Relaxed structures from a DFT study of the etch step (*Br)2(*O)2(*OH)3YBr → the surface without it + YBr3(g) (YBr3 leaving; once the site has reacted with 3 HBr) on bare bixbyite Y2O3(111)

They can include metastable forms and reference structures, such as a clean host or a free molecule. Learned potentials proposed many of the starting structures, and made any amorphous part.

A slab (BrHO72Y48), relaxed in r2SCAN+rVV10 with the first 40 atoms held:
122
Lattice="14.9658 0 0 -7.4829 12.9608 0 0 0 22.5" pbc="T T F"
O -0.028 6.558 6
O -1.793 9.699 6
O 1.81 9.658 6
O 3.585 6.307 6.317
O -3.818 6.697 6.316
O 0.222 12.912 6.317
O 9.199 3.11 6.449
O 7.665 6.412 6.45
O 10.955 0.029 6.457
O 5.573 3.434 6.451
O 2.027 3.454 6.459
O 9.457 9.473 6.458
Y -0.003 8.639 6.75
Y 7.278 2.026 6.811
Y 9.565 5.29 6.811
Y 5.596 5.64 6.811
Y -1.866 5.791 6.893
Y 3.394 8.45 6.894
Y -1.538 11.675 6.894
Y 11.103 2.109 7.04
Y 3.754 2.286 7.041
Y 1.62 5.534 7.039
Y 7.582 8.562 7.041
Y -3.504 8.785 7.039
Y 1.873 11.597 7.039
Y 0.318 2.337 7.259
Y -5.621 11.512 7.259
Y 5.294 12.068 7.259
O 1.976 0.774 7.368
O 13.301 1.325 7.368
O 7.161 10.857 7.368
O 5.379 0.816 7.641
O 11.563 4.25 7.64
O 5.496 7.889 7.642
O -0.355 4.382 7.806
O 3.86 10.463 7.806
O -3.515 11.071 7.805
O -1.696 7.598 8.076
O 1.743 7.694 8.076
O -0.058 10.624 8.076
O 7.541 2.291 8.974
O 5.676 5.277 8.975
O 9.205 5.407 8.972
O 11.004 1.906 9.211
O 3.623 2.484 9.215
O 7.822 8.57 9.206
O 2.04 12.131 9.349
O 0.278 2.112 9.444
O 1.999 5.132 9.373
O -4.056 8.652 9.355
O -5.81 11.662 9.436
O 5.517 12.16 9.441
Y 2.134 0.887 9.824
Y 5.599 1.321 9.829
Y 10.996 4.165 9.798
Y 5.85 7.456 9.808
Y 7.169 10.659 9.806
Y 13.12 1.399 9.852
Y 0.006 4.322 10.018
Y 7.48 4.316 10.011
Y -3.749 10.797 10.014
Y 3.73 10.793 10.025
Y 9.105 1.173 10.215
Y 3.955 4.482 10.207
Y 1.831 7.263 10.221
Y 9.381 7.297 10.22
Y -2.143 7.761 10.196
Y 0.304 10.929 10.214
O -0.288 6.519 10.617
O 2 9.451 10.634
O -1.716 9.939 10.565
O -2.026 3.521 10.69
O 5.466 9.461 10.67
O -3.466 12.956 10.692
O 7.162 0.066 10.846
O 11.331 6.151 10.819
O 3.962 6.737 10.819
O 9.276 3.386 11.044
O 5.75 3.24 11.05
O 7.406 6.359 11.053
O 7.565 10.969 11.938
O 13.238 0.978 12.006
O 1.654 1.114 11.973
O -3.977 10.54 12.23
O 3.676 11.145 12.211
O 9.519 0.798 12.325
O 0.32 4.203 12.278
O 3.39 4.377 12.38
O 9.587 7.828 12.388
O 0.257 10.686 12.524
O 1.656 7.326 12.71
O -1.983 7.855 12.665
Y -0.322 6.316 12.788
Y -1.857 10.088 12.756
Y -1.714 3.132 12.922
Y 2.194 9.624 12.878
Y 11.196 6.362 12.988
Y 3.848 6.547 12.991
Y 5.612 9.988 12.98
Y -3.947 12.813 12.993
Y 7.504 -0.001 13.097
Y 1.95 2.896 13.114
Y 9.037 9.91 13.148
Y 9.365 2.986 13.209
Y 5.445 3.333 13.218
Y 7.679 6.604 13.219
Y 7.478 12.871 13.154
Y 11.498 0.139 13.261
O 4.033 8.604 13.547
O 7.316 2.206 13.566
O -2.046 5.179 13.574
O 9.384 5.206 13.574
O 5.759 5.514 13.572
O -1.953 12.136 13.552
O 3.819 1.957 13.732
O 11.389 2.344 13.735
O 7.274 8.685 13.71
O -5.697 11.92 14.006
O 5.738 11.932 14.014
O 0.026 2.09 14.253
Br 1.97 11.806 15.118
H -0.141 2.001 15.195

A slab (BrHO72Y48), relaxed in r2SCAN+rVV10 with the first 40 atoms held:
122
Lattice="14.9658 0 0 -7.4829 12.9608 0 0 0 22.5" pbc="T T F"
O -0.028 6.558 6
O -1.793 9.699 6
O 1.81 9.658 6
O 3.585 6.307 6.317
O -3.818 6.697 6.316
O 0.222 12.912 6.317
O 9.199 3.11 6.449
O 7.665 6.412 6.45
O 10.955 0.029 6.457
O 5.573 3.434 6.451
O 2.027 3.454 6.459
O 9.457 9.473 6.458
Y -0.003 8.639 6.75
Y 7.278 2.026 6.811
Y 9.565 5.29 6.811
Y 5.596 5.64 6.811
Y -1.866 5.791 6.893
Y 3.394 8.45 6.894
Y -1.538 11.675 6.894
Y 11.103 2.109 7.04
Y 3.754 2.286 7.041
Y 1.62 5.534 7.039
Y 7.582 8.562 7.041
Y -3.504 8.785 7.039
Y 1.873 11.597 7.039
Y 0.318 2.337 7.259
Y -5.621 11.512 7.259
Y 5.294 12.068 7.259
O 1.976 0.774 7.368
O 13.301 1.325 7.368
O 7.161 10.857 7.368
O 5.379 0.816 7.641
O 11.563 4.25 7.64
O 5.496 7.889 7.642
O -0.355 4.382 7.806
O 3.86 10.463 7.806
O -3.515 11.071 7.805
O -1.696 7.598 8.076
O 1.743 7.694 8.076
O -0.058 10.624 8.076
O 7.556 2.283 8.977
O 5.67 5.276 8.975
O 9.207 5.404 8.973
O 11.001 1.913 9.213
O 3.629 2.481 9.215
O 7.819 8.568 9.211
O 1.999 5.136 9.362
O -4.057 8.647 9.353
O -5.805 11.652 9.434
O 2.043 12.135 9.36
O 5.512 12.158 9.445
O 0.274 2.107 9.45
Y 2.139 0.877 9.828
Y 5.6 1.32 9.83
Y 11.008 4.17 9.796
Y 5.845 7.454 9.809
Y 7.173 10.665 9.823
Y 13.109 1.396 9.869
Y 0.004 4.328 10.003
Y 7.468 4.321 9.996
Y -3.749 10.794 10.012
Y 3.732 10.784 10.019
Y 9.118 1.178 10.226
Y 3.941 4.475 10.219
Y 1.827 7.258 10.218
Y 9.377 7.297 10.223
Y -2.145 7.761 10.194
Y 0.305 10.927 10.216
O -0.293 6.53 10.613
O 1.995 9.449 10.634
O -1.711 9.935 10.57
O -2.012 3.515 10.683
O 5.457 9.458 10.668
O -3.441 12.94 10.675
O 11.332 6.149 10.821
O 3.956 6.735 10.822
O 7.191 0.075 10.866
O 5.751 3.24 11.048
O 9.269 3.401 11.056
O 7.404 6.352 11.055
O 7.549 10.975 11.948
O 1.683 1.042 11.954
O 13.083 0.992 12.042
O 0.331 4.243 12.237
O -3.978 10.53 12.229
O 3.657 11.136 12.216
O 9.566 0.882 12.375
O 3.384 4.374 12.386
O 9.582 7.812 12.395
O 0.259 10.692 12.528
O 1.641 7.329 12.711
O -1.993 7.846 12.678
Y -0.33 6.314 12.788
Y -1.865 10.083 12.759
Y -1.543 3.11 12.932
Y 2.182 9.594 12.878
Y 11.201 6.354 12.988
Y 3.837 6.53 12.995
Y 5.626 9.97 12.976
Y -3.964 12.809 12.989
Y 1.877 2.835 13.146
Y 9.025 9.926 13.141
Y 0.008 12.949 13.101
Y 9.257 3.009 13.191
Y 5.383 3.338 13.21
Y 7.674 6.605 13.223
Y 11.493 0.034 13.284
Y 7.477 12.947 13.274
O 4.026 8.596 13.539
O -1.946 12.135 13.546
O 7.29 2.219 13.558
O -2.057 5.138 13.581
O 9.384 5.189 13.608
O 5.755 5.515 13.574
O 3.807 1.934 13.725
O 7.272 8.675 13.714
O 0.02 2.078 14.032
O -5.695 11.908 14.023
O 5.714 11.892 14.034
O 11.362 2.356 14.061
H 11.515 2.674 14.958
Br 1.944 11.807 15.136

A slab (BrHO72Y48), relaxed in r2SCAN+rVV10 with the first 40 atoms held:
122
Lattice="14.9658 0 0 -7.4829 12.9608 0 0 0 22.5" pbc="T T F"
O -0.028 6.558 6
O -1.793 9.699 6
O 1.81 9.658 6
O 3.585 6.307 6.317
O -3.818 6.697 6.316
O 0.222 12.912 6.317
O 9.199 3.11 6.449
O 7.665 6.412 6.45
O 10.955 0.029 6.457
O 5.573 3.434 6.451
O 2.027 3.454 6.459
O 9.457 9.473 6.458
Y -0.003 8.639 6.75
Y 7.278 2.026 6.811
Y 9.565 5.29 6.811
Y 5.596 5.64 6.811
Y -1.866 5.791 6.893
Y 3.394 8.45 6.894
Y -1.538 11.675 6.894
Y 11.103 2.109 7.04
Y 3.754 2.286 7.041
Y 1.62 5.534 7.039
Y 7.582 8.562 7.041
Y -3.504 8.785 7.039
Y 1.873 11.597 7.039
Y 0.318 2.337 7.259
Y -5.621 11.512 7.259
Y 5.294 12.068 7.259
O 1.976 0.774 7.368
O 13.301 1.325 7.368
O 7.161 10.857 7.368
O 5.379 0.816 7.641
O 11.563 4.25 7.64
O 5.496 7.889 7.642
O -0.355 4.382 7.806
O 3.86 10.463 7.806
O -3.515 11.071 7.805
O -1.696 7.598 8.076
O 1.743 7.694 8.076
O -0.058 10.624 8.076
O 7.541 2.292 8.971
O 5.672 5.276 8.976
O 9.208 5.404 8.974
O 11.004 1.899 9.213
O 3.625 2.486 9.212
O 7.82 8.572 9.21
O 0.279 2.103 9.45
O 1.998 5.138 9.369
O -4.058 8.652 9.354
O -5.809 11.653 9.439
O 2.039 12.132 9.353
O 5.517 12.151 9.436
Y 2.143 0.883 9.814
Y 5.594 1.327 9.827
Y 11.013 4.158 9.809
Y 5.849 7.441 9.798
Y 7.174 10.668 9.808
Y 13.12 1.391 9.871
Y -0.003 4.324 10.025
Y 7.477 4.318 10.01
Y -3.744 10.797 10.012
Y 3.729 10.804 10.017
Y 9.094 1.183 10.198
Y 3.942 4.478 10.22
Y 1.827 7.262 10.218
Y 9.383 7.295 10.222
Y -2.143 7.76 10.197
Y 0.302 10.93 10.217
O -0.29 6.535 10.608
O 2.008 9.464 10.642
O -1.711 9.942 10.568
O 12.951 3.486 10.706
O 5.461 9.449 10.666
O -3.45 12.947 10.678
O 7.162 0.068 10.844
O 11.333 6.149 10.821
O 3.962 6.74 10.823
O 5.749 3.241 11.048
O 9.273 3.385 11.04
O 7.405 6.36 11.054
O 13.169 0.871 12.025
O 1.688 1.061 11.951
O 7.503 10.999 11.959
O 0.347 4.265 12.241
O -3.983 10.543 12.226
O 3.73 11.149 12.229
O 9.503 0.797 12.315
O 3.392 4.386 12.388
O 9.578 7.835 12.39
O 0.263 10.693 12.533
O 1.655 7.352 12.714
O -1.995 7.861 12.662
Y -0.321 6.317 12.788
Y -1.862 10.086 12.757
Y 2.194 9.619 12.873
Y 5.61 9.929 12.895
Y -1.645 3.102 13.005
Y 11.207 6.359 12.993
Y 3.835 6.526 12.992
Y -3.947 12.823 12.988
Y 7.477 0.011 13.092
Y 1.872 2.874 13.146
Y 9.02 9.938 13.124
Y 0.062 0.058 13.179
Y 11.403 0.206 13.217
Y 9.344 3.019 13.207
Y 5.412 3.338 13.216
Y 7.676 6.611 13.218
O 4.047 8.602 13.538
O 7.305 2.209 13.556
O -2.036 5.183 13.577
O 9.374 5.218 13.577
O 5.759 5.525 13.575
O -1.954 12.131 13.557
O 3.809 1.948 13.714
O 11.354 2.349 13.726
O 7.256 8.704 13.709
O 0.026 2.071 14.024
O -5.707 11.924 14.009
O 5.718 11.908 14.237
Br 2.011 11.824 15.126
H 5.731 11.761 15.188

A slab (Br2H2O72Y48), relaxed in r2SCAN+rVV10 with the first 40 atoms held:
124
Lattice="14.9658 0 0 -7.4829 12.9608 0 0 0 22.5" pbc="T T F"
O -0.028 6.558 6
O -1.793 9.699 6
O 1.81 9.658 6
O 3.585 6.307 6.317
O -3.818 6.697 6.316
O 0.222 12.912 6.317
O 9.199 3.11 6.449
O 7.665 6.412 6.45
O 10.955 0.029 6.457
O 5.573 3.434 6.451
O 2.027 3.454 6.459
O 9.457 9.473 6.458
Y -0.003 8.639 6.75
Y 7.278 2.026 6.811
Y 9.565 5.29 6.811
Y 5.596 5.64 6.811
Y -1.866 5.791 6.893
Y 3.394 8.45 6.894
Y -1.538 11.675 6.894
Y 11.103 2.109 7.04
Y 3.754 2.286 7.041
Y 1.62 5.534 7.039
Y 7.582 8.562 7.041
Y -3.504 8.785 7.039
Y 1.873 11.597 7.039
Y 0.318 2.337 7.259
Y -5.621 11.512 7.259
Y 5.294 12.068 7.259
O 1.976 0.774 7.368
O 13.301 1.325 7.368
O 7.161 10.857 7.368
O 5.379 0.816 7.641
O 11.563 4.25 7.64
O 5.496 7.889 7.642
O -0.355 4.382 7.806
O 3.86 10.463 7.806
O -3.515 11.071 7.805
O -1.696 7.598 8.076
O 1.743 7.694 8.076
O -0.058 10.624 8.076
O 7.531 2.315 8.953
O 5.688 5.271 8.971
O 9.199 5.379 8.98
O 11.002 1.896 9.202
O 3.623 2.48 9.21
O 7.812 8.576 9.211
O 1.998 5.129 9.37
O -4.063 8.654 9.355
O -5.804 11.648 9.446
O 2.041 12.141 9.358
O 5.508 12.147 9.442
O 0.276 2.098 9.457
Y 2.143 0.878 9.814
Y 5.58 1.33 9.825
Y 11.015 4.151 9.807
Y 5.85 7.444 9.794
Y 7.174 10.673 9.811
Y 13.127 1.384 9.879
Y 7.468 4.329 10.021
Y -0.002 4.351 10.045
Y -3.717 10.781 10.038
Y 3.714 10.785 10.032
Y 9.065 1.206 10.095
Y 3.942 4.48 10.21
Y 1.827 7.26 10.232
Y 9.381 7.295 10.211
Y -2.143 7.751 10.207
Y 0.285 10.935 10.221
O -0.289 6.54 10.625
O -1.692 9.932 10.603
O 12.951 3.476 10.708
O 1.989 9.472 10.667
O 5.447 9.456 10.681
O -3.444 12.943 10.684
O 7.171 0.115 10.839
O 11.295 6.127 10.805
O 3.99 6.726 10.798
O 5.751 3.241 11.041
O 9.277 3.315 11.068
O 7.402 6.356 11.054
O 1.712 1.072 11.956
O 7.504 11.006 11.96
H 2.323 12.511 12.012
O 13.208 0.861 12.052
O 9.622 0.505 12.189
O 0.346 4.286 12.272
O -3.95 10.521 12.26
O 3.663 11.223 12.27
O 3.418 4.377 12.382
O 9.548 7.834 12.378
O -2.081 7.822 12.522
O 0.296 10.806 12.489
O 1.732 7.291 12.566
Y -1.793 10.025 12.845
Y -0.327 6.403 12.863
Y 5.589 9.934 12.896
Y -1.608 3.143 12.987
Y 11.213 6.387 12.97
Y 3.841 6.528 12.965
Y 2.095 9.537 12.95
Y -3.932 12.806 12.987
Y 7.404 0 13.116
Y 9.028 9.939 13.119
Y 0.111 0.066 13.172
Y 1.887 2.889 13.154
Y 9.349 3.122 13.246
Y 5.42 3.344 13.201
Y 7.663 6.637 13.217
Y 11.568 0.213 13.369
O 7.368 2.214 13.488
O 4.023 8.616 13.523
O -2.053 5.193 13.556
O 9.356 5.238 13.607
O 5.776 5.518 13.569
O -1.955 12.113 13.578
O 3.837 1.943 13.704
O 11.325 2.342 13.662
O 7.233 8.722 13.701
O 0.035 2.076 14.025
O -5.689 11.92 14.01
O 5.787 11.89 14.289
Br -0.071 8.595 14.965
H 5.873 11.704 15.228
Br 1.992 12.101 15.168

A slab (Br2H2O72Y48), relaxed in r2SCAN+rVV10 with the first 40 atoms held:
124
Lattice="14.9658 0 0 -7.4829 12.9608 0 0 0 22.5" pbc="T T F"
O -0.028 6.558 6
O -1.793 9.699 6
O 1.81 9.658 6
O 3.585 6.307 6.317
O -3.818 6.697 6.316
O 0.222 12.912 6.317
O 9.199 3.11 6.449
O 7.665 6.412 6.45
O 10.955 0.029 6.457
O 5.573 3.434 6.451
O 2.027 3.454 6.459
O 9.457 9.473 6.458
Y -0.003 8.639 6.75
Y 7.278 2.026 6.811
Y 9.565 5.29 6.811
Y 5.596 5.64 6.811
Y -1.866 5.791 6.893
Y 3.394 8.45 6.894
Y -1.538 11.675 6.894
Y 11.103 2.109 7.04
Y 3.754 2.286 7.041
Y 1.62 5.534 7.039
Y 7.582 8.562 7.041
Y -3.504 8.785 7.039
Y 1.873 11.597 7.039
Y 0.318 2.337 7.259
Y -5.621 11.512 7.259
Y 5.294 12.068 7.259
O 1.976 0.774 7.368
O 13.301 1.325 7.368
O 7.161 10.857 7.368
O 5.379 0.816 7.641
O 11.563 4.25 7.64
O 5.496 7.889 7.642
O -0.355 4.382 7.806
O 3.86 10.463 7.806
O -3.515 11.071 7.805
O -1.696 7.598 8.076
O 1.743 7.694 8.076
O -0.058 10.624 8.076
O 7.561 2.276 8.975
O 5.671 5.276 8.968
O 9.21 5.398 8.972
O 11.007 1.904 9.223
O 3.628 2.482 9.212
O 7.818 8.569 9.211
O -4.063 8.643 9.348
O 1.998 5.139 9.362
O -5.809 11.652 9.433
O 2.044 12.141 9.364
O 5.52 12.157 9.445
O 0.27 2.101 9.456
Y 2.144 0.878 9.813
Y 5.604 1.319 9.831
Y 11.01 4.16 9.801
Y 5.845 7.446 9.798
Y 7.174 10.666 9.809
Y 13.109 1.383 9.903
Y 0.002 4.333 10.007
Y 7.468 4.319 9.984
Y -3.748 10.79 10.008
Y 3.731 10.815 10.034
Y 9.113 1.174 10.24
Y 3.942 4.479 10.208
Y 1.831 7.27 10.218
Y 9.38 7.292 10.224
Y -2.15 7.757 10.194
Y 0.3 10.926 10.214
O -0.289 6.538 10.603
O 2.018 9.468 10.635
O -1.722 9.933 10.556
O -2.009 3.494 10.705
O 5.453 9.453 10.656
O -3.442 12.94 10.67
O 11.328 6.139 10.823
O 3.96 6.736 10.817
O 7.188 0.075 10.866
O 5.754 3.244 11.038
O 9.257 3.39 11.044
O 7.401 6.35 11.044
O 1.686 1.042 11.941
O 7.514 10.999 11.948
O 13.089 0.923 12.103
O 0.348 4.266 12.23
O -3.989 10.532 12.219
O 3.718 11.174 12.264
O 9.548 0.85 12.408
O 3.392 4.379 12.371
O 9.583 7.824 12.39
O 0.239 10.672 12.483
O 1.651 7.348 12.702
O -2.004 7.848 12.655
Y -1.87 10.073 12.75
Y -0.322 6.334 12.784
Y 2.182 9.612 12.885
Y 5.616 9.903 12.901
Y -1.543 3.133 12.959
Y 11.203 6.345 12.994
Y 3.827 6.52 12.989
Y -3.948 12.809 12.981
Y 1.894 2.858 13.128
Y 9.017 9.935 13.128
Y -0.005 12.931 13.114
Y 0.057 0.043 13.212
Y 9.211 3.047 13.182
Y 5.386 3.338 13.203
Y 7.665 6.609 13.212
Y 11.413 0.126 13.385
O 7.257 2.195 13.548
O 4.038 8.587 13.515
O -1.956 12.116 13.548
O -2.025 5.176 13.57
O 9.353 5.214 13.583
O 5.752 5.517 13.564
O 3.81 1.934 13.7
O 7.261 8.684 13.687
O 11.317 2.541 13.809
O 0.062 2.084 13.995
O -5.699 11.921 14.002
O 5.802 11.778 14.181
H 11.488 2.462 14.772
Br 1.808 11.587 15.095
H 5.687 11.924 15.134
Br 12.018 0.833 16.207

A slab (Br3H3O72Y48), relaxed in r2SCAN+rVV10 with the first 40 atoms held:
126
Lattice="14.9658 0 0 -7.4829 12.9608 0 0 0 22.5" pbc="T T F"
O -0.028 6.558 6
O -1.793 9.699 6
O 1.81 9.658 6
O 3.585 6.307 6.317
O -3.818 6.697 6.316
O 0.222 12.912 6.317
O 9.199 3.11 6.449
O 7.665 6.412 6.45
O 10.955 0.029 6.457
O 5.573 3.434 6.451
O 2.027 3.454 6.459
O 9.457 9.473 6.458
Y -0.003 8.639 6.75
Y 7.278 2.026 6.811
Y 9.565 5.29 6.811
Y 5.596 5.64 6.811
Y -1.866 5.791 6.893
Y 3.394 8.45 6.894
Y -1.538 11.675 6.894
Y 11.103 2.109 7.04
Y 3.754 2.286 7.041
Y 1.62 5.534 7.039
Y 7.582 8.562 7.041
Y -3.504 8.785 7.039
Y 1.873 11.597 7.039
Y 0.318 2.337 7.259
Y -5.621 11.512 7.259
Y 5.294 12.068 7.259
O 1.976 0.774 7.368
O 13.301 1.325 7.368
O 7.161 10.857 7.368
O 5.379 0.816 7.641
O 11.563 4.25 7.64
O 5.496 7.889 7.642
O -0.355 4.382 7.806
O 3.86 10.463 7.806
O -3.515 11.071 7.805
O -1.696 7.598 8.076
O 1.743 7.694 8.076
O -0.058 10.624 8.076
O 7.566 2.283 8.97
O 5.688 5.269 8.963
O 9.202 5.384 8.968
O 10.997 1.906 9.223
O 3.632 2.469 9.213
O 7.809 8.576 9.209
O -4.067 8.643 9.34
O 2.006 5.127 9.363
O -5.807 11.645 9.439
O 2.032 12.152 9.362
O 0.27 2.095 9.462
O 5.505 12.16 9.451
Y 2.142 0.869 9.812
Y 5.593 1.308 9.831
Y 11.021 4.168 9.802
Y 5.844 7.448 9.79
Y 7.166 10.672 9.809
Y 13.116 1.385 9.906
Y 7.472 4.333 9.991
Y 0.008 4.355 10.029
Y -3.73 10.768 10.029
Y 3.706 10.807 10.06
Y 9.085 1.184 10.151
Y 3.95 4.475 10.196
Y 1.836 7.264 10.234
Y 9.373 7.299 10.208
Y -2.146 7.74 10.192
Y 0.279 10.918 10.225
O -0.284 6.539 10.616
O -1.714 9.914 10.589
O -2.005 3.49 10.709
O 1.991 9.477 10.674
O 5.437 9.455 10.659
O -3.438 12.928 10.679
O 11.284 6.13 10.813
O 3.992 6.714 10.8
O 7.181 0.087 10.886
O 5.77 3.231 11.02
O 7.399 6.35 11.046
O 9.282 3.414 11.103
O 1.697 1.04 11.946
O 7.494 11.014 11.947
O 13.088 0.926 12.12
O -3.98 10.506 12.247
O 0.366 4.281 12.26
O 3.69 11.196 12.3
O 9.555 0.802 12.35
O 3.449 4.35 12.367
O 9.539 7.851 12.36
O -2.086 7.798 12.501
O 0.218 10.719 12.476
O 1.735 7.272 12.561
H 8.787 1.343 12.652
Y -1.85 9.965 12.839
Y -0.321 6.4 12.858
Y 5.575 9.911 12.895
Y -1.518 3.157 12.962
Y 11.219 6.425 12.975
Y 3.836 6.507 12.967
Y 2.095 9.537 12.966
Y -3.963 12.777 12.977
Y 1.923 2.86 13.128
Y 8.999 9.95 13.123
Y 0.062 0.059 13.211
Y 5.433 3.321 13.166
Y 7.637 6.68 13.214
Y -0.141 12.784 13.169
Y 9.287 3.326 13.263
Y 11.476 0.105 13.445
O 7.449 2.161 13.415
O -2.061 5.182 13.528
O 4.012 8.581 13.517
O 5.793 5.482 13.557
O -2.013 12.035 13.631
O 3.874 1.91 13.666
O 9.343 5.365 13.719
O 7.229 8.724 13.705
O 11.282 2.531 13.798
O 0.09 2.093 13.988
O -5.712 11.928 14.003
O 5.803 11.773 14.195
H 11.499 2.446 14.757
Br -0.13 8.516 14.961
Br 1.835 11.816 15.096
H 5.75 11.896 15.155
Br 12.223 0.946 16.181

A slab (Br3H3O72Y48), relaxed in r2SCAN+rVV10 with the first 40 atoms held:
126
Lattice="14.9658 0 0 -7.4829 12.9608 0 0 0 22.5" pbc="T T F"
O -0.028 6.558 6
O -1.793 9.699 6
O 1.81 9.658 6
O 3.585 6.307 6.317
O -3.818 6.697 6.316
O 0.222 12.912 6.317
O 9.199 3.11 6.449
O 7.665 6.412 6.45
O 10.955 0.029 6.457
O 5.573 3.434 6.451
O 2.027 3.454 6.459
O 9.457 9.473 6.458
Y -0.003 8.639 6.75
Y 7.278 2.026 6.811
Y 9.565 5.29 6.811
Y 5.596 5.64 6.811
Y -1.866 5.791 6.893
Y 3.394 8.45 6.894
Y -1.538 11.675 6.894
Y 11.103 2.109 7.04
Y 3.754 2.286 7.041
Y 1.62 5.534 7.039
Y 7.582 8.562 7.041
Y -3.504 8.785 7.039
Y 1.873 11.597 7.039
Y 0.318 2.337 7.259
Y -5.621 11.512 7.259
Y 5.294 12.068 7.259
O 1.976 0.774 7.368
O 13.301 1.325 7.368
O 7.161 10.857 7.368
O 5.379 0.816 7.641
O 11.563 4.25 7.64
O 5.496 7.889 7.642
O -0.355 4.382 7.806
O 3.86 10.463 7.806
O -3.515 11.071 7.805
O -1.696 7.598 8.076
O 1.743 7.694 8.076
O -0.058 10.624 8.076
O 7.568 2.271 8.984
O 5.692 5.289 8.957
O 9.212 5.386 8.978
O 11.006 1.898 9.201
O 3.597 2.472 9.198
O 7.826 8.571 9.212
O 1.966 5.144 9.345
O 0.273 2.11 9.443
O -4.059 8.643 9.354
O -5.802 11.642 9.434
O 2.053 12.144 9.362
O 5.527 12.179 9.465
Y 2.144 0.865 9.821
Y 5.613 1.321 9.837
Y 13.113 1.423 9.762
Y 10.99 4.151 9.816
Y 5.849 7.442 9.798
Y 7.186 10.661 9.818
Y -0.002 4.345 10.009
Y 7.472 4.294 10.021
Y -3.732 10.79 10.013
Y 3.723 10.813 10.041
Y 3.932 4.485 10.151
Y 1.822 7.272 10.208
Y 9.381 7.281 10.219
Y -2.151 7.761 10.199
Y 0.304 10.941 10.227
Y 9.114 1.164 10.287
O -0.301 6.534 10.607
O 2.023 9.471 10.618
O 5.464 9.463 10.649
O -1.704 9.93 10.573
O 12.951 3.425 10.734
O -3.444 12.94 10.678
O 11.34 6.127 10.825
O 3.947 6.734 10.781
O 7.186 0.06 10.858
O 5.678 3.278 10.95
O 7.408 6.351 11.046
O 9.297 3.364 11.06
H 5.336 12.765 11.735
O 13.05 0.705 12.024
O 1.659 0.987 11.951
O 7.52 11.011 11.968
O 0.324 4.271 12.228
O -3.973 10.524 12.223
O 3.35 4.362 12.307
O 3.767 11.223 12.278
O 9.564 0.758 12.435
O 9.593 7.809 12.385
O 0.276 10.702 12.528
O 1.644 7.334 12.683
O -2.003 7.843 12.668
Y -0.326 6.339 12.79
Y -1.838 10.079 12.768
Y 2.206 9.572 12.87
Y 5.629 9.886 12.908
Y -1.568 3.155 12.967
Y 11.19 6.335 12.996
Y 3.814 6.489 12.954
Y -3.936 12.795 12.986
O 7.167 2.235 13.11
Y 1.872 2.839 13.084
Y 5.331 3.346 13.128
Y 9.038 9.907 13.125
Y 7.469 0.025 13.169
Y 7.662 6.585 13.215
Y 9.189 2.995 13.266
Y -7.384 12.947 13.329
O 4.07 8.539 13.426
O 5.736 5.507 13.525
O -2.03 5.154 13.579
O 9.357 5.191 13.574
O -1.956 12.112 13.57
Y 11.183 0.022 13.736
O 3.774 1.929 13.68
O 7.284 8.669 13.685
O 11.375 2.426 13.788
O 0.025 2.067 13.935
O -5.671 11.882 14.047
O 5.781 11.742 14.193
H 11.519 2.452 14.757
H 5.746 11.9 15.153
Br 2.179 10.991 15.293
Br 8.813 1.35 15.612
Br 12.466 0.861 16.245
